Co native oxide surface model: wurtzite CoO(0001), 5.7 OH/nm², all bridging, reaction RuCp2 → C10H9Ru* + H* (by C-H scission, and then H2O leaves to the gas, taking the surface's OH with it; RuCp2 = bis(cyclopentadienyl)ruthenium), 1.40 nm² supercell, gas pressure 10 Pa by transition-state theory on HSE06-D3(BJ)//r2SCAN+rVV10 (remark: not checked against measurements) -> E<sub>a</sub> for desorption of the gaseous product (Arrhenius, 250 °C) 1.04 eV, log10 of the rate coefficient for desorption of the gaseous product in s⁻¹ at 250 °C 6.7
adsorbate-free Si(100) with buckled Si-Si dimers in a p(2×2) arrangement, O atom (bonded to C and Si, and to Si of the surface) of intact adsorbed SiMe3(OMe), surface coverage 0.85 nm⁻² by HSE06 ΔSCF on r2SCAN+rVV10 geometries (remark: its lab check passed, but had no case like this; at best metastable, as a reacted form is lower) -> O 1s binding energy (referenced to the vacuum level of the adsorbate-free surface, calibrated to one measured line) 538.88 eV
gas-phase reaction RuCpEt(CO)2 + H2O → RuEt(OH)(CO)2 + CpH by transition-state theory on r2SCAN-D4//PBE0-D3(BJ) (remark: not checked against measurements; the saddle lies below the separated products; the barrier from the reactants' complex may be much higher) -> log10 of the pseudo-first-order rate constant in s⁻¹ at 100 Pa of co-reactant and 200 °C -9.4, log10 of the pseudo-first-order rate constant in s⁻¹ at 100 Pa of co-reactant and 300 °C -7.3, log10 of the pseudo-first-order rate constant in s⁻¹ at 100 Pa of co-reactant and 400 °C -5.9
zincblende AlP, substitutional antimony on the aluminum site, neutral charge state by DFT-HSE06 (remark: from a small supercell, whose images affect the defect strongly) -> Sb–P distance to the 4 nearest P neighbors 2.64 Å